{"formula": "a-InGaZnO4 at a low density of 4.75 g/cm³", "case": "O atom (bonded to 1 In, 1 Ga and 1 Zn; 2.98 Å from the defect) at an O vacancy (charge +2; the missing O was bonded to 2 In and 1 Ga; nearest metals Ga at 2.1 Å, In at 2.3 Å, In at 3.2 Å, In at 3.2 Å and Zn at 4.0 Å)", "xc": "r²SCAN", "remark": "such values missed their lab check; a learned potential made the glass; includes a lasting rearrangement of the glass", "quadrupole coupling C_Q of ¹⁷O [MHz]": 5.75, "field-gradient asymmetry η": 0.32}
{"formula": "bare (10-10) facet of hexagonal wurtzite ZnO", "case": "surface Zn atom (bonded to 3 O, and to Cl of the adsorbate; 0.1 Å below the adsorbate-free surface's top heavy atom; one of 2 alike) beside intact adsorbed HfCl4, θ = 0.75 nm⁻²", "xc": "HSE06 ΔSCF on r2SCAN+rVV10 geometries", "remark": "its lab check passed, but had no case like this; its calibration, in a metal, may not carry over", "core-level Zn 2p3/2 binding energy (from the vacuum level of the adsorbate-free surface, calibrated to one measured line) [eV]": 1027.20}
{"formula": "single Co adatom on Ru(0001) with Ge in a quarter of its top layer", "xc": "transition-state theory on RPBE with PBEsol's prefactor", "remark": "not checked against measurements; the added element's arrangement is assumed", "rate per path of hopping in the easiest direction (25 °C) [s⁻¹]": 1.4e+08, "rate per path of hopping in the easiest direction (100 °C) [s⁻¹]": 1e+09, "rate per path of hopping in the easiest direction (250 °C) [s⁻¹]": 1.1e+10, "rate per path of hopping in the easiest direction (400 °C) [s⁻¹]": 3.8e+10}
{"formula": "AlN (10-10) surface, otherwise clean", "case": "reaction H2O(g) + Cl* → OH* + HCl(g) (exchange with a surface group; the molecule's H atom bonds to the surface group's Cl atom, and the rest of the molecule stays on the surface) at a surface Al atom, H on an adjacent N, 1.23 nm² surface cell", "xc": "ωB97M-V//r2SCAN+rVV10", "remark": "not checked against measurements", "adsorption energy before reaction (negative if bound) [eV]": 0.15, "reaction energy (from the separated reactants to the separated products) [eV]": 0.69, "reaction energy (from the separated reactants to the adsorbed products, before desorption) [eV]": -0.08, "desorption energy of the gaseous product [eV]": 0.77}
{"formula": "amorphous In-Ga-Zn oxide (In:Ga:Zn = 2:1:1)", "case": "O atom (bonded to 2 Ga and 2 Zn; to 1 In and 2 Ga without the defect; 2.35 Å from the defect) at interstitial H (charge -1; as H on metal; nearest metals In at 1.8 Å, Ga at 1.9 Å, Ga at 2.7 Å, Ga at 3.2 Å and In at 3.2 Å)", "xc": "LAK on r2SCAN geometries", "remark": "such values missed their lab check; a learned potential made the glass; the structure isn't a minimum in HSE06; usually not the lowest form at this charge; includes a lasting rearrangement of the glass", "quadrupole coupling C_Q of ¹⁷O [MHz]": -2.02}
{"formula": "β-Si3N4(0001) slab terminated by 6.0 OH and 6.0 NH per square nanometer of surface", "case": "Cl atom (bonded to Al; accepting an H bond from N, accepting 2 H bonds from O) of intact adsorbed AlMe2Cl, θ = 0.67 nm⁻²", "xc": "HSE06 ΔSCF on r2SCAN+rVV10 geometries", "remark": "not checked against measurements; the surface is metastable, as it has a lower form; a bond of the surface opens", "core-level Cl 2p3/2 binding-energy shift (relative to Cl bonded to Al in gaseous AlMe2Cl) [eV]": -1.56}
{"formula": "bond scission in SiH2Cl2* yielding SiH2Cl* + Cl* on Si-terminated NbSi2(10-12) after adsorption of an additional 13.7 Si atoms nm⁻²", "case": "supercell area of 1.53 nm²", "xc": "optB88-vdW//rev-vdW-DF2", "remark": "the same calculation in rev-vdW-DF2 missed its lab check on clean surfaces' barriers; the surface itself rearranges; the layer has a lower arrangement that the search missed", "reverse activation barrier from the separately adsorbed products [eV]": 1.75}
{"formula": "two-Si-backed N dangling-bond trap near the Si2N2O-on-Si(001) interface", "case": "0.9 Å into the amorphous Si2N2O from interface 1, total charge +1, reaction: N-H → bare N + H in a nearby bond", "xc": "r²SCAN", "remark": "one path at one site in one model; not checked against measurements", "energy of the transition state relative to the neutral passivated site alone and a hole at the valence edge of Si [eV]": 2.59, "energy of the final state relative to the neutral passivated site alone and a hole at the valence edge of Si [eV]": 2.04}
{"formula": "chlorinated monoclinic HfO2(-111) surface at a Cl coverage of 9.2 nm⁻²", "case": "reaction Hf(NH2)3* + Cl* + NH3(g) → Hf(NH2)4* + HCl(g) at a top Hf atom (originally bonded to 4 O and 3 Cl), 1.31 nm² supercell", "xc": "RPBE//r2SCAN+rVV10", "remark": "not checked against measurements; includes the strain of a crowded layer; may include a rearrangement of the surface", "reaction energy of the ligand's uptake [eV]": 0.63}
{"formula": "the gas-phase dissociative ionization e⁻ + BMe2(CH2Ph) → BMe(CH2Ph)⁺ (rearranged) + CH3 + 2 e⁻", "xc": "ωB97M-V//ωB97X-D3(BJ)", "remark": "not checked against measurements", "thermochemical threshold energy at 0 K [eV]": 10.04}
{"formula": "Al2SiO5-covered GaN(0001)", "case": "N atom (bonded to 1 Si at 1.89 Å and 3 Ga at 1.97 to 1.98 Å; bonded to the added Si; 1.6 Å into the GaN from the interface at the Ga face (0001) of GaN) at a Ga dangling bond (backed by three N) with Si in place of the Ga (charge 0; 0.7 Å into the GaN from the interface at the Ga face (0001) of GaN) in a stack", "xc": "HSE", "remark": "one small model of the interface", "intrinsic-atomic-orbital (IAO) charge of N (ground state) [e]": -0.87}
{"formula": "α-cristobalite SiO2(101) surface with a single-silanol density of 4.9 nm⁻²", "case": "reaction O-V(NEtMe)3* → O-V(NEtMe)(NMeCHMe)* + HNEtMe (hydrogen transfer between ligands; following O-H* + V(NEtMe)4 → O-V(NEtMe)3* + HNEtMe; the grafted V is bonded to one O of the surface), 1.63 nm² supercell", "xc": "transition-state theory on rev-vdW-DF2//r2SCAN+rVV10", "remark": "not checked against measurements", "log10 of the rate constant of crossing the barrier in s⁻¹ (100 °C)": -8.1, "log10 of the rate constant of crossing the barrier in s⁻¹ (200 °C)": -3.8, "log10 of the rate constant of crossing the barrier in s⁻¹ (300 °C)": -0.9, "log10 of the rate constant of crossing the barrier in s⁻¹ (400 °C)": 1.1}
{"formula": "aniline adsorbed on clean Re(0001)", "case": "molecular adsorbate, areal density 0.95 nm⁻²", "xc": "vdW-DF2", "remark": "the same calculation in r2SCAN+rVV10 missed its lab check", "adsorption energy (negative if bound) [eV]": -1.01}
{"formula": "inward diffusion of O at the Si/Ti-terminated C54-TiSi2(131) surface", "case": "axes a < b < c, 1.4 O atoms/nm², from its most stable site on the surface to that up to 2.15 Å deep", "xc": "BEEF-vdW on rescaled rev-vdW-DF2 geometries", "remark": "not checked against measurements", "overall barrier (without zero-point energy) [eV]": 2.32}
{"formula": "nickel", "sg": "No. 225", "case": "kink in a densely packed, square-faceted step of type A on the (111) facet, calculated on vicinal (659) with 8.1 Å wide terraces and a kink–kink distance of 8.6 Å, no reconstruction", "xc": "GGA-PBEsol", "lowering of the kink energy by relaxation [meV]": 23, "number of missing neighbours per kink (within 2.94 Å, beyond the straight step's)": 1}
{"formula": "isolated V adatom on the clean (010) surface of NiSi (space group Pnma, shortest axis b)", "xc": "RPBE", "remark": "the same calculation in r2SCAN+rVV10 missed its lab check on barriers; the adatom is metastable, as it's lower once it enters or rearranges the surface; probably depends on the cell's size; functionals disagree on its spin; the thin slab distorts; the surface is metastable, as it has a lower form", "hopping diffusion barrier in the easiest direction [eV]": 1.308, "hopping diffusion barrier in the second easiest direction [eV]": 1.909}
{"formula": "interstitial O in amorphous In-Zn-O with an In/Zn atomic ratio of 5/1", "case": "avg. over sites", "xc": "HISS + transition-state theory with r2SCAN prefactors", "remark": "a learned potential made the glass; not checked against measurements; it may sooner change its charge at most sites; a lower hop is often missed", "log10 of the lowest-barrier hop's rate per second (charge -2, the spare oxide ion moves on, at 100 °C)": 0.6, "log10 of the lowest-barrier hop's rate per second (charge -2, the spare oxide ion moves on, at 250 °C)": 4.2, "log10 of the lowest-barrier hop's rate per second (charge -2, the spare oxide ion moves on, at 400 °C)": 6.1}
{"formula": "zinc selenide", "sg": "No. 216", "case": "substitutional As on the Se site at the Zn-core 30° Shockley partial, Burgers vector 1/6⟨112⟩, line along ⟨110⟩, glide plane (111), core structure: glide set, unreconstructed, one defect per 16.0 Å of line", "xc": "r²SCAN", "distance from As to its nearest atom (in the bulk, charge -1) [Å]": 2.36, "Löwdin charge of As (in the bulk, charge -1) [e]": -1.46}
{"formula": "SiH3CH3 adsorbed on Ni-terminated δ-Ni2Si(100) (axes b < a < c) precovered with 22.9 Ni per nm²", "case": "1.05 nm² cell", "xc": "optB88-vdW//rev-vdW-DF2", "remark": "the same calculation in rev-vdW-DF2 missed its lab check on clean surfaces; an adsorbed state may be short-lived; it may split as it lands", "adsorption energy (negative if bound) [eV]": -1.68, "change in adsorption energy from the clean surface (positive if weaker) [eV]": -0.02}
{"formula": "tungsten diselenide", "case": "W PKA, 2H stacking, CN = 6 (Se), 150-atom cell, 0 K, cell parameters from r2SCAN+rVV10, launched in the [0.69 0.31 -1 -0.51] direction, 31° off the nearest bond, miss distance 1.3 Å from the Se atom 2.2 Å in front, one MD trajectory, 27.1 eV PKA", "xc": "r2SCAN molecular dynamics", "kinetic energy of the struck atom (at 9.44 fs) [eV]": 23.96, "kinetic energy of the struck atom (at 14.01 fs) [eV]": 20.32, "kinetic energy of the struck atom (at 19.03 fs) [eV]": 15.63, "kinetic energy of the struck atom (at 28.01 fs) [eV]": 9.75, "kinetic energy of the struck atom (at 43.05 fs) [eV]": 6.76, "kinetic energy of the struck atom (at 62.54 fs) [eV]": 5.62}
{"formula": "zincblende SiGe", "case": "S incorporated on the Si sublattice, an ordered alloy, charge +1, spin 1/2, about Td symmetry, nucleus: Ge with 4 Si at 2.39 to 2.40 Å, 3.93 Å from the atom with the most spin, mean of 12 alike", "xc": "HSE", "remark": "the isotropic part lacks core polarization", "isotropic ⁷³Ge hyperfine coupling a [MHz]": -1.88, "axial ⁷³Ge hyperfine coupling b (A∥ = a + 2b) [MHz]": -0.10}
{"formula": "anatase TiO2 with 1 Dy for Ti and 1 F for O in 16 formula units", "case": "lowest arrangement found, stress-free, space group P1, the ideal anatase cell's axes a ≤ b", "xc": "DFT-LDA", "remark": "the same calculation in r2SCAN+rVV10 missed its lab check; functionals give different space groups; the cell is polar, so this may be a frozen ferroelectric's response", "soft-mode frequency along a [cm-1]": 252, "soft-mode frequency along b [cm-1]": 31, "soft-mode frequency along c [cm-1]": 316, "soft-mode share of the ionic permittivity along a": 0.50, "soft-mode share of the ionic permittivity along b": 0.59, "soft-mode share of the ionic permittivity along c": 0.23}
{"formula": "gaseous PtCl2(cod)⁻", "case": "doublet, anion of: dichloro(1,5-cyclooctadiene)platinum", "xc": "ωB97X-D3(BJ)", "zero-point energy [eV]": 5.034}
{"formula": "reaction AlH3(N(CH3)3)* → AlH3* + N(CH3)3* on Al/Ni-terminated NiAl(110) precovered with 2.4 dmap per nm²", "case": "1.64 nm² cell, dmap: 1-dimethylamino-2-propoxide", "xc": "RPBE//rev-vdW-DF2", "remark": "the layer has a lower arrangement that the search missed; the barrier may be far too high, as the path may not begin at the reactant's lowest pose", "activation barrier from the adsorbed reactant [eV]": 1.43}